When Cu Σ5 (001) twist GB (fcc) with Sc (energetically preferred site, 0.64 nm² of boundary area per solute atom) is calculated with r2SCAN, the shortest Sc-Cu distance from the solute is 2.69 Å, the Bader charge of solute Sc is 1.58 e and the atomic volume of the Sc solute (Voronoi) is 14.3 Å3.